Calculated properties

formula & symmetry & case & method & remark & result \\
\hline
a-In–Ga–Zn–O with cation ratio In:Ga:Zn = 3:2:1 & - & O atom (bonded to 2 In and 2 Ga at 1.94 to 2.37 Å), sample 3, generated by quenching, no defect introduced & r2SCAN with semicore states & such values missed their lab check; a learned potential made the glass & ¹⁷O QCC (C_Q) -3.09 MHz \\
Ga-Zn-O in the amorphous phase (Ga:Zn at. ratio 5:1) & - & Ga atom (bonded to 5 O at 1.88 to 2.07 Å), sample 5, generated by quenching, no defect introduced & LAK on r2SCAN geometries & such values missed their lab check; a learned potential made the glass & NQCC C_Q for Ga-71 9.2 MHz \\
diamond(111), with one H on each top C atom & - & reaction C-H* + ZnEt2 → C-ZnEt* + C2H6 (ligand exchange on a hydrogen-ended surface), 0.88 nm² cell & HSE06-D3(BJ)//r2SCAN+rVV10 & not checked against measurements & E$_a$ (relative to the adsorbed state) 2.78 eV; ΔE‡ measured from the infinitely separated reactants 2.24 eV; energy barrier of the reverse surface reaction, from adsorbed products 2.74 eV; maximum uphill energy along the full pathway through desorption, from any state to any later one 2.78 eV \\
Ta2N & P-31m & B migration by the interstitial mechanism, at rest B takes a site of N and pushes that atom out & RPBE on rescaled r2SCAN geometries & not checked against measurements; the lowest interstitial has a host atom off its site, which may take a high barrier to reach; in the undisturbed crystal it would dissolve less, bind to vacancies more strongly and perhaps move faster; reaching this path from the most stable site may cost more & diffusion barrier in the (001) plane without zero-point correction 2.86 eV; diffusion barrier in the (001) plane with r2SCAN zero-point correction 2.81 eV \\
added Cu atom in a-W$_4$N & - & relaxed from the largest voids, site-averaged & r2SCAN & this method missed its lab check; a learned potential made the glass; single hops understate the barrier to diffusion & minimum migration energy for one hop 1.59 eV \\
splitting of surface-bound SiH$_4$ into adsorbed SiH$_3$ and one hydrogen adatom on the silicon-terminated (10-12) face of TaSi$_2$ precovered with 7.9 bromine atoms per square nanometer & - & slab cell with a surface area of 1.53 nm² & harmonic transition-state theory on optB88-vdW//rev-vdW-DF2 & the same calculation in rev-vdW-DF2 missed its lab check on clean surfaces' barriers; the layer has a lower arrangement that the search missed; the surface itself rearranges; the layer rearranges into a higher form than its reference, and a lower one may exist; may include a further rebuilding of the surface; getting through the layer probably has a higher barrier & log10(reaction probability per collision from the gas) at 300 °C, site blocking by the layer ignored -14.5 \\
Ga-Zn-O in the amorphous phase (Ga:Zn at. ratio 2:1) & - & O atom (neighbours Ga at 1.83 Å (which has 4 O), Ga at 1.87 Å (4 O), Ga at 2.04 Å (5 O)), no defects, quench #1, broadening = 1 eV, energy calibrated to expt. ZnO peak & r2SCAN with a full core hole & not checked against measurements; a learned potential made the glass & maximum cross-section σ$_{max}$ of the 1st of 2 O K-edge absorption peaks 0.91 Mb; X-ray absorption cross-section σ at the 2nd of 2 O K-edge peaks 1.05 Mb \\
α-cristobalite SiO$_2$(101) slab bearing 4.9 single silanols (≡Si-OH) per square nanometer of surface & - & band of the wag of OH2 bonded to Mg (mixed with the rock of OH2 bonded to Mg; skeletal bend at Si bonded to four O; one mode per cell) at the reacting site before the step Mg-O-H* + Hf(NMe2)4 → Mg-O-Hf(NMe2)3* + HNMe2 (earlier: MgCp2 binds at O-H and loses Cp as CpH, then H2O replaces the grafted group's Cp with OH, releasing CpH), 1.6 nm² per periodic cell & r2SCAN+rVV10 & other bonds also changed, which the equation doesn't show & assigned motion's contribution to the vibrational band 29 % \\
cubic Al$_3$InAs$_4$ & P-43m & phosphorus-for-indium substitution ($\mathrm{P_{In}}$), alloy with ordered site occupancies & r2SCAN & - & QTAIM charge of the P atom with the defect in the +2 charge state -0.10 e; QTAIM charge of the P atom with the defect in the +1 charge state -0.01 e; QTAIM charge of the P atom with the defect in the 0 charge state 0.06 e; QTAIM charge of the P atom with the defect in the -1 charge state -0.23 e \\
surface-fluorinated (-111)-oriented monoclinic HfO$_2$ (fluorine areal density 18.3 nm⁻²) & - & Zr atom (bonded to 4 Cl, and to 3 F of the surface) of intact adsorbed ZrCl4, surface coverage 0.76 nm⁻² & r2SCAN ΔSCF on r2SCAN+rVV10 geometries & not checked against measurements; the surface is metastable, as it has a lower form; partly dissociated, with a bond stretched by over 18%; less sure for a transition metal in a compound & shift in Zr 3d5/2 core ionisation energy relative to zirconium attached to 4 Cl in ZrCl$_4$ gas -0.49 eV; Zr 3d5/2 initial-state shift vs. Zr bound to 4 Cl in ZrCl$_4$(g) 0.40 eV; final-state contribution to the Zr 3d5/2 core-level shift relative to Zr bonded to 4 Cl in gas-phase ZrCl$_4$ -0.89 eV \\
SrO:Ba (rock salt, 4 Ba_Sr in 16 f.u.) & - & one stress-free quasi-random supercell, space group: P1, pseudocubic axes: a ≤ b ≤ c, single domain, temperature: 0 K, strain: fixed & PBEsol & the same calculation in r2SCAN+rVV10 missed its lab check & mean static relative permittivity 30.9; static k-value in the a direction 32.9; static ε$_r$ along b 30.1; static relative permittivity along the c axis 29.7 \\
GaSb & F-43m & in shear on (111) along [11-2], other stresses relaxed & PBEsol & the same calculation in r2SCAN missed its lab check & theoretical strength in shear τ$_{th}$ (first local maximum of the Cauchy stress) 3.19 GPa \\
tetragonal Al$_3$Ru$_2$ & I4/mmm & cobalt-for-aluminum substitution ($\mathrm{Co_{Al}}$), lowest-energy inequivalent site & PBEsol on r2SCAN geometries & not checked against measurements & Co impurity formation energy, referenced to bulk Co and bulk Al 1.94 eV \\
In-Zn-O in the amorphous phase (In:Zn at. ratio 1:3) & - & O atom (neighbours Zn at 1.92 Å (which has 4 O), Zn at 1.93 Å (4 O), Zn at 1.97 Å (4 O), Zn at 1.97 Å (3 O); 2.5 Å from the defect) at an O vacancy with one H 2.4 Å away (charge -1; as H on metal; the missing O was bonded to 1 In and 3 Zn; the metals nearest to the vacant site are In at 1.7 Å, Zn at 1.8 Å, Zn at 2.0 Å, Zn at 2.3 Å and In at 3.3 Å) & r2SCAN & not checked against measurements; a learned potential made the glass; it may ionize in a larger cell; metals trap two of the electrons, and in HSE06 such forms are almost never as stable as charge +1; without the cell's charged background, about 0.2 eV higher per unit of positive charge; with the core hole its sign may differ & initial-state O 1s core-level binding energy shift relative to the O average in the defect-free film -0.51 eV; initial-state chemical shift of the O 1s XPS binding energy from the same atom's defect-free value -0.68 eV \\
thermal W ALD on a W(110) surface with Cp2WH2 as precursor and O$_3$ as co-reactant & - & doses: 10 Pa for 2 s then 100 Pa for 10 s, with 5 s purges & a mean-field microkinetic model on r2SCAN+rVV10//rev-vdW-DF2 (worse than guessing on published processes) & this model missed its lab check; the growth of metal is probably false, as such processes give oxides; the precursor already loosens a ligand as it lands; the model has no sink for the precursor's carbon, so any that stays limits growth; saturation is unsure, as dense layers rebuild the surface; self-limited growth & net growth per cycle of tungsten at a deposition temperature of 400 °C 1.8 atoms/nm² \\
cubic CdS & F-43m & brittle cleavage parallel to the (110) crystallographic plane, both surfaces Cd–S terminated, initial interplanar distance 2.08 Å at the cleavage plane & r2SCAN & - & cohesive stress at a rigid separation of 1.05 Å 7.49 GPa; cohesive stress at a rigid separation of 1.4 Å 5.14 GPa; cohesive stress at a rigid separation of 1.9 Å 2.70 GPa; cohesive stress at a rigid separation of 2.6 Å 1.02 GPa; cohesive stress at a rigid separation of 3.6 Å 0.25 GPa \\
clean, dimerized Si$_{0.5}$Ge$_{0.5}$(100) with p(2x2) dimer buckling & - & C atom (in C2H6N; bonded to 3 H and N; one of 2 alike) of reacted HfCp(NMe2)3 (split into C9H17HfN2 (on Ge) and C2H6N (on Si)), surface coverage 0.82 nm⁻² & HSE06 ΔSCF on r2SCAN+rVV10 geometries & its lab check passed, but had no case like this; one random arrangement of the alloy; other products may be lower & C 1s BE (vs. E$_{vac}$ of the adsorbate-free surface, one-point calibration to experiment) 290.22 eV \\
rutile-SnO$_2$(110), adsorbate-free & - & reaction Hf(NMe2)4 → Hf(NMe2)3* + NMe2* (dissociative adsorption), in-plane supercell area 1.29 nm² & rev-vdW-DF2//r2SCAN+rVV10 & not checked against measurements; charge probably enters the slab's conduction band, so it's sensitive to the k-mesh and method; sensitive to the slab's thickness & reaction energy at the most stable site found, from separated reactants to product -4.64 eV \\
ZrHfO$_4$ & P2$_1$ & platinum interstitial defect ($\mathrm{Pt_{i}}$), alloy with ordered site occupancies & G₀W₀@r2SCAN + r2SCAN relaxation energies & a lower state may be missing; spin-orbit coupling matters here, and is left out; less sure for a partly filled d or f shell; an unsure finite-size correction; the host's gap may be too narrow; not converged with the cell's size; not checked against measurements & transition level ε(4+/2+) measured from the VBM 1.55 eV \\
tetragonal GeO$_2$ & - & scandium-for-germanium substitution ($\mathrm{Sc_{Ge}}$), q = 0, S = 1/2, approximate Cs symmetry & r2SCAN on HSE06 geometries & - & total germanium spin population -0.04 electrons; total oxygen spin population 1.05 electrons; total scandium spin population -0.01 electrons \\
monoclinic ZrO2 & P21/c & N on O's site next to Ta on Zr's site, charge +1, spin 1/2, on the O site with 3 Zr at a mean 2.09 Å, about C1 symmetry, nucleus: O with 3 Zr at 2.03 to 2.18 Å, 2.81 Å from the atom with the most spin & HSE06 & this charge is never the stable one & ¹⁷O HFC principal value A$_{ii}$ (lowest in magnitude) -4.13 MHz; principal component of A(¹⁷O) with the second-largest magnitude -4.42 MHz; ¹⁷O principal hyperfine coupling constant (largest in magnitude) -18.8 MHz; core-polarisation term of the isotropic ¹⁷O HFCC 3.92 MHz \\
gas-phase formation of RuO(C$_2$H$_5$)F$_3$ and Zn(C$_2$H$_5$)F from RuOF$_4$ and Zn(C$_2$H$_5$)$_2$ via ligand exchange & - & - & PW6B95-D3(BJ)//ωB97X-D3(BJ) & not checked against measurements & enthalpy of reaction at 298 K -184.5 kJ/mol \\
Ge at the coincidence interface of Mo(110) with Ta-terminated WC-type TaN(0001) & - & most stable site, one solute atom per 1.05 nm², matched at 15:14 surface cells, rotated by 0.4°, TaN strained by 1.4% and -0.7% & r2SCAN & an idealized interface, with no sites tried inside the TaN & nearest Mo neighbor distance of the Ge solute 2.68 Å; nearest Ta neighbor distance of the Ge solute 2.74 Å; Bader charge of the Ge solute -0.67 e; Voronoi atomic volume of segregated Ge 16.3 Å³ \\
the reactant complex of the gas-phase ligand exchange CrO2Cl2 + AlI3 → CrO2ClI + AlClI2 & - & singlet & ωB97X-D3(BJ) & - & r_Cr–Cl (bond cleaved in the reaction) 2.08 Å; MBO of the Cr–Cl bond that breaks in the reaction 1.14; r_Al–I (bond cleaved in the reaction) 2.47 Å; MBO of the Al–I bond that breaks in the reaction 1.15; r_Cr–I (bond formed during the reaction) 3.98 Å; Cr-I Mayer bond order (bond formed by the reaction) 0.07 \\